DFT results

## ScKSe2 [R-3m]
r2SCAN results
bulk modulus B: 45 GPa

## Bi2PdLi [P-3m1]
r2SCAN results
bulk modulus B: 43 GPa

## PuNi3-type Ni3Y
r2SCAN results
bulk modulus B: 144 GPa

## Y5Sb4S [I4/m]
r2SCAN results
bulk modulus B: 68 GPa

## SrV3O7 [Pmmn]
r2SCAN+U results
bulk modulus B: 53 GPa

## Zn7Nb6 [R-3m]
r2SCAN results
bulk modulus B: 162 GPa

## V4CaO6 [C2/c]
r2SCAN+U results
bulk modulus B: 177 GPa

## KYTe2O6 [Pnma]
r2SCAN results
bulk modulus B: 30 GPa

## Zr2CoGa8 [P4/mmm]
r2SCAN results
bulk modulus B: 112 GPa

## CdAs2 [I4_122]
r2SCAN+rVV10 results
bulk modulus B: 48 GPa

## CuAc2 [C2/m]
r2SCAN+rVV10 results
bulk modulus B: 34 GPa

## AlSr2LiGe2 [Ibam]
r2SCAN+rVV10 results
bulk modulus B: 46 GPa

## InFe3Ge2 [P6/mmm]
r2SCAN results
bulk modulus B: 118 GPa

## CaB2C6 [Cmmm]
r2SCAN results
bulk modulus B: 138 GPa

## Sr12Co10O27 [P1]
r2SCAN+U results
bulk modulus B: 102 GPa

## Hf2S [P6_3/mmc]
r2SCAN results
bulk modulus B: 140 GPa